* hydroxylated wurtzite ZnO(0001) (5.6 bridging OH nm⁻²), reaction O-H* + Ta(NMe2)5 → O-Ta(NMe2)4* + HNMe2 (first ligand exchange), surface supercell of 1.08 nm²: rev-vdW-DF2//r2SCAN+rVV10 (remark: r2SCAN+rVV10 missed its lab check on barriers; the path ends above the lowest product, and the step's own rise may be far lower; the polar slab has an unscreened field) overall energy barrier including desorption (largest rise from any state to a later one) 0.90 eV
* polar orthorhombic (Pca21) Hf0.5Zr0.5O2 with Ba on 6.25% of the cation sites and compensating vacancies on 3.12% of the O sites, (001) film at +2% biaxial strain, one quasi-random Hf15Zr15Ba2O62 cell, uniform polarization reversal with oxygen crossing the cation planes, through Pbcm: r2SCAN+rVV10 (remark: not checked against measurements) ΔE_sw (switching barrier) 132.9 meV per formula unit, E_reversed − E_initial (dopants fixed in place) 0.7 meV per formula unit, P_s along c (ΔP/2) 64.2 μC/cm²
* beta-Si3N4 (space group P63/m), Os on Si's site, charge +2, spin 1, about Cs symmetry, nucleus: N with 2 Si at 1.76 to 1.79 Å and 1 Os at 1.86 Å, 1.86 Å from the atom with the most spin, mean of 2 alike: r2SCAN on HSE06 geometries (remark: the ground state is unsure) integrated spin magnetization in the atom's Voronoi volume 0.214 electrons
* adsorbed Mn monomer at a type-B step (triangular microfacet) on Mg(0001): transition-state theory on r2SCAN+rVV10 (remark: this method missed its lab check on barriers; only a scale, as the barrier is under 3 kT) rate constant k(400 °C) per path for hops along the step's lower edge 1e+11 s⁻¹
* abstraction reaction SiH(CH3)3 + NH2 → Si(CH3)3 + NH3 in the gas phase: ωB97M-V//ωB97X-D3(BJ) ΔH_rxn at 298 K -47.3 kJ/mol, ΔG_rxn (100 °C, 1 bar) -48.6 kJ/mol, ΔG_rxn (200 °C, 1 bar) -48.7 kJ/mol, ΔG_rxn (300 °C, 1 bar) -48.8 kJ/mol, ΔG_rxn (400 °C, 1 bar) -48.7 kJ/mol
* Mo (space group Im-3m), Al-P pair (Al on Mo's site and P on Mo's site), 108-site supercell, 2.90 Å apart, on lattice sites 2.73 Å apart, sharing no host neighbours: DFT (r2SCAN) nearest P–Mo separation 2.59 Å, displacement of P from the ideal lattice site 0.15 Å
* hydroxylated monoclinic HfO2(001), with 7.6 bridging OH per nm², then modified (OH replaced by Br: 0.9 per nm²), recoil ejection of HfBr from the surface, recoil: 17.0 eV to whole HfBr, direction: outward normal, Hf-O bonds to surface: 6, depth of group's Hf below highest atom: 2.44 Å, cell: 1.06 nm², temperature: 0 K, one trajectory: r2SCAN molecular dynamics (remark: may be off, as the trajectory didn't conserve energy well) angle of departure from the surface normal as the recoiling HfBr(OH)3 comes clear 33 deg, lateral KE of the ejected HfBr(OH)3 as it comes clear 0.57 eV, rotational and vibrational kinetic energy of HfBr(OH)3 on leaving the surface 1.92 eV, kinetic energy E_k of the slab as the HfBr(OH)3 comes free of the surface 2.85 eV, maximum atomic displacement in the slab as the HfBr(OH)3 clears the surface 2.06 Å
* wurtzite GaN (space group P63mc), Li substitutional on Ga neighboring a Mg substitutional on Ga, total spin moment of 1 μB in the 0 charge state and 2 μB in the -1 charge state, with a metastable structure in the -1 charge state: DD-r2SCAN (remark: such barriers missed their lab check, and real ones can be far lower) height of the crossing point above the initial-state minimum in the configuration coordinate diagram, electron capture at q = 0 0.03 eV, Marcus barrier for electron capture in charge state 0 0.02 eV, Marcus hole-capture barrier, q = -1 0.79 eV
* La/N co-doped SrZrO3 perovskite (1 La replacing Sr and 1 N replacing O per 8 f.u.), cell relaxed to zero stress, most favorable configuration found, in space group Pm: r2SCAN+rVV10 (remark: not checked against measurements) theoretical electronic band gap 3.16 eV
* the gas-phase abstraction Ru(dmbd)(CO)3 + F → Ru(CH3C(CH2)C(CH2)CH2)(CO)3 + HF, dmbd: 2,3-dimethylbutadiene: ωB97X-D3(BJ) first reactant's reacting C–H bond length 1.10 Å, Mayer bond order (MBO) of the reactive C–H bond in the first reactant 0.96, Hirshfeld charge of Ru in the first reactant 0.29 e, q_Hirshfeld(C) at the reaction site in the first reactant -0.11 e
* surface reaction Ti(CH3)Cl3(a) → TiCl3(a) + CH3(a) on Al-terminated Al3Ti(110) with C preadsorbed at 10.7 atoms nm⁻², A = 1.4 nm²: r2SCAN+rVV10//rev-vdW-DF2 (remark: the same calculation in rev-vdW-DF2 missed its lab check on clean surfaces' barriers; the layer has a lower arrangement that the search missed; the surface itself rearranges; counts from the reactant's rearranged layer; the top may be too high, as its layer is in a higher form than the reactant's; may include a further rebuilding of the surface; the clean surface was searched harder than the layer) E_TS(covered) − E_TS(clean), both relative to the gas phase -1.96 eV
* indium zinc oxide (amorphous, 5 In per 1 Zn), In atom (bonded to 6 O; 3.56 Å from the defect) at an O vacancy holding two H (charge +2; as one H on metal and a hydroxyl; the missing O was bonded to 3 In; nearest metals In at 2.0 Å, In at 2.1 Å, In at 2.3 Å, Zn at 3.4 Å and In at 3.6 Å): HSE06 on r2SCAN geometries (remark: such values missed their lab check, which had only other elements; a learned potential made the glass) ¹¹⁵In nuclear quadrupole coupling constant (C_Q) -296 MHz
* amorphous In-Zn oxide (In:Zn = 1:1), O atom (bonded to 3 In and 1 Zn; 2.99 Å from the defect) at an O vacancy holding two H (charge 0; as two H on metals; the missing O was bonded to 3 In and 1 Zn; nearest metals Zn at 1.9 Å, In at 2.1 Å, In at 2.2 Å, In at 2.8 Å and In at 3.0 Å): LAK on r2SCAN geometries (remark: such values missed their lab check; a learned potential made the glass) ¹⁷O quadrupolar coupling constant C_Q -1.47 MHz
* bilayer of WSiGeN4 (N-Si-N-W-N-Ge-N from the bottom) on WSi2N4 in AbBcBbA BcCaCcB stacking, stacking order: bottom → top, anions: uppercase, in-plane lattices: strained to match: HSE06-D3(BJ) on r2SCAN+rVV10 geometries (remark: not checked against measurements) ΔV (top vacuum − bottom vacuum) -419.6 mV
* the gas-phase ion-pair formation e⁻ + Ta(NEt)Cl3 → TaCl3⁻ + NEt⁺ (rearranged) + e⁻: CCSD(T)//ωB97X-D3(BJ) (remark: not checked against measurements; a ground state's spin is unsure) 0 K thermochemical threshold energy 11.94 eV
* indium zinc oxide (amorphous, 1 In per 3 Zn), Zn atom (bonded to 4 O; to 5 O without the defect; 2.10 Å from the defect) at an O vacancy (charge 0; the missing O was bonded to 1 In and 3 Zn; nearest metals In at 1.7 Å, Zn at 1.8 Å, Zn at 2.1 Å, Zn at 2.5 Å and In at 3.3 Å): LAK on r2SCAN geometries (remark: such values missed their lab check; a learned potential made the glass; it may ionize in a larger cell) ⁶⁷Zn C_Q -20.0 MHz
* product complex of the gas-phase ligand exchange Cu(acac)2 + SiCl4 → Cu(acac)Cl + SiCl3OC(CH3)(CHC(CH3)(O)), doublet; acac: acetylacetonate: ωB97X-D3(BJ) ΔS with respect to the free reactants at 298 K and 1 bar -169.2 J/(mol K), length of the extra copper-chlorine bond connecting the two reaction partners 2.84 Å, order of the additional copper-chlorine bond between the two reacting species from Mayer analysis 0.12, q_Hirshfeld (first reactant fragment) 0.49 e, fragment spin population of reactant 1 0.92
* Si-O bond breaking by H2O2(aq), without O-O scission, in SiO2 modeled as a Si(OSiH3)(OH)2-OSiH3 cluster, 3 added explicit waters, c(etchant) = 1 mol/L, associative path instead of the lowest path located: DLPNO-CCSD(T)/CBS//B3LYP-D4 plus ωB97M-V/SMD solvation (remark: this method missed its lab check) effective activation Gibbs energy at 25 °C (maximum rise above the lowest preceding minimum, reactants included) 94.8 kJ/mol
* AlP:C (F-43m, N_C = 7.6×10²⁰ cm⁻³, 3.12% of P sites), periodic charge-neutral doping, pristine r2SCAN lattice constants, SOC not included: DFT (r2SCAN) (remark: not checked against measurements) doped-to-undoped band velocity ratio at the Fermi surface, corrected for supercell band folding 0.98, spectral weight retained by the unfolded band at E_F 97 %, site-projected band weight on C (Fermi surface) 2.0 %, wavefunction weight of the undoped band on the replaced atom at k_F 2.6 %
* Zr(CH3)Br3 adsorbed on Al-terminated D023-ZrAl3(110): RPBE//rev-vdW-DF2 (remark: the same calculation in rev-vdW-DF2 missed its lab check) formation energy relative to Zr(s), HBr(g), CH4(g) and H2(g) -4.56 eV
* adsorbed Sb monomer at a type-B step (triangular microfacet) on Ti(0001): transition-state theory on RPBE with PBEsol's prefactor (remark: the same calculation in r2SCAN+rVV10 missed its lab check on barriers; only a scale, as the barrier is under 3 kT) rate constant k(25 °C) per path for terrace hops 2.7e+11 s⁻¹, rate constant k(100 °C) per path for terrace hops 4e+11 s⁻¹, rate constant k(250 °C) per path for terrace hops 6.2e+11 s⁻¹, rate constant k(400 °C) per path for terrace hops 8e+11 s⁻¹
* slab model of the orthorhombic Pbcn Hf0.5Zr0.5O2 (101) surface (free-standing, 8 cation layers), Miller indices referred to a 4.9 × 5.7 × 5.2 Å cell, alternating Hf and Zr planes, 3 H2O adsorbed per 41 Å² cell on each surface: PBEsol on r2SCAN+rVV10 geometries (remark: the same calculation in r2SCAN+rVV10 missed its lab check; the bare film is only metastable) binding energy per adsorbed H2O relative to the pristine film (negative for favorable binding) -1.340 eV
* ferroelectric Pca2_1 Hf0.5Zr0.5O2(111) film sandwiched between Ru(0001) electrodes under short-circuit conditions, 6 cation planes thick, ordered alloy, hcp Ru strained to fit the film, abrupt single-domain model, polarization counted from cubic fluorite, with Ge in place of all the outermost cations at its top interface: RPBE on r2SCAN+rVV10 geometries (remark: not checked against measurements; such voltages were far off in lab checks, mostly with the wrong sign) (φ_n^top − φ_n^bottom)/e at zero displacement field 0.41 V
* amorphous In-Ga-Zn-O (In:Ga:Zn = 1:1:2), nearest metal to an H on metal at interstitial H (charge -1): HSE06 ΔSCF on r2SCAN geometries (remark: not checked against measurements; a learned potential made the glass; without the cell's charged background, about 0.2 eV higher per unit of positive charge; some sites include a lasting rearrangement of the glass; most sites probably have a lower form) average Ga 2p binding energy shift for 9 sites occupied by Ga, with respect to the Ga average in the defect-free film -0.13 eV, Ga 2p CLS (min. of 9 Ga sites, site BE minus average Ga BE in the defect-free film) -0.37 eV, Ga 2p core-level binding energy shift relative to the Ga average in the defect-free film (maximum over 9 sites where the atom is Ga) 0.20 eV, Ga 2p core-level binding energy shift relative to the Ga average in the defect-free film, averaged over the 4 sites bonded to 3 O and 1 H -0.15 eV, Ga 2p core-level binding energy shift relative to the Ga average in the defect-free film, averaged over the 4 sites bonded to 4 O and 1 H -0.12 eV, average Zn 2p binding energy shift for 22 sites occupied by Zn, with respect to the Zn average in the defect-free film -0.06 eV
* pristine Al(111) slab, band of the skeletal bend at C bonded to three C and Ru (mixed with the rock of CH3 bonded to C; the higher in wavenumber of 2 such; one mode per cell) at the reacting site after the step Ru(dmbd)(CO)3 → Ru(dmbd)(CO)2* + CO* (dmbd = 2,3-dimethylbutadiene), simulation cell of 1.1 nm²: r2SCAN+rVV10 (remark: such values missed their lab check in r2SCAN+rVV10; the product may have lower forms) harmonic frequency 597 1/cm, harmonic wavenumber with deuterium substituted for hydrogen 522 1/cm
* the aqueous cleavage of the Si-O bond of Si(OSiH3)2(OH)-OH (a cluster model of SiO2) by HF with HCl, 3 further explicit waters, etchant at 1 mol/L, its parts already together, associative path: ωB97M-V/SMD//B3LYP-D4 (remark: this method missed its lab check) effective activation Gibbs energy at 25 °C (maximum rise above the lowest preceding minimum, reactants included) 57.4 kJ/mol, log10(k_Eyring/s⁻¹) per bond at 25 °C with 1 mol/L pre-associated etchant 2.7
* monoclinic Ga2O3, K substitutional on Ga, Ga site surrounded by 6 O atoms averaging 2.00 Å away, m_tot(q = +1) = 1 μB, m_tot(q = 0) = 0 μB: DFT (r2SCAN) (remark: the same atoms are lower as another defect; such values missed their lab check) ħω_eff, charge state q = +1, along the +1/0 configuration coordinate 29 meV, lattice relaxation energy in charge state 0, starting from the relaxed structure of charge state +1 1.14 eV, Huang–Rhys S of the final charge state 0 after a vertical transition at the geometry of charge state +1 26, ħω_eff, charge state q = 0, along the +1/0 configuration coordinate 37 meV, emission FWHM at 0 K for electron capture in charge state +1 0.57 eV
* MgO (space group Fm-3m), As in an interstitial position, 1E20 defects/cc, defect charge -1, free-carrier scattering off: HSE06 (partly with r2SCAN force constants) + T-matrix and Boltzmann transport (remark: the same calculation in r2SCAN missed its lab check on dopants that give free carriers; the defect's scattering is probably a little low) lattice thermal conductivity κ_L at room temperature with the defect modeled as a massless force-constant perturbation 29.1 W/m·K
* wurtzite AlN, Co substitutional on Al, charge 0, spin 2, about Cs symmetry, nucleus: Al with 4 N at 1.89 to 1.91 Å, 3.06 Å from the atom with the most spin: hybrid DFT (HSE06) (remark: the isotropic part lacks core polarization) ²⁷Al Fermi contact coupling A_iso 3.22 MHz, ²⁷Al anisotropic hyperfine constant b (A∥ = a + 2b) 0.86 MHz
* layered hexagonal (held flat) Al0.75Sc0.25N with Si on 6.25% of the cation sites and compensating vacancies on 2.08% of the cation sites, clamped to the wurtzite phase's (0001) plane at -1% biaxial strain, one quasi-random Al32Sc12Si3N48 cell: DFT (r2SCAN) (remark: not checked against measurements) relative energy (wurtzite film = 0) 356.0 meV per formula unit
* amorphous In-Ga-Zn-O (In:Ga:Zn = 2:1:3), In atom (neighbours O at 2.05, 2.17, 2.20, 2.22 and 2.26 Å; nearest metal Zn at 3.29 Å; 2.57 Å from the defect) at interstitial H (charge +1; as a hydroxyl; nearest metals In at 2.5 Å, In at 2.6 Å, Ga at 2.6 Å, Zn at 2.7 Å and In at 2.7 Å): HSE06 on r2SCAN geometries (remark: such values missed their lab check, which had only other elements; a learned potential made the glass) ¹¹⁵In nuclear quadrupole coupling constant (C_Q) -273 MHz, EFG tensor asymmetry 0.85
* InGaZnO4 (space group P2/m), Ga on Zn's site next to a vacancy of Zn, with its cations ordered, net spin 1 μB at charge +2 and 0 μB at charge +1: DD-r2SCAN (remark: one charge is never the lowest (negative U)) mass-weighted displacement ΔQ between charge states +2 and +1 3.14 amu^½ Å, maximum atomic displacement between charge states +2 and +1 0.29 Å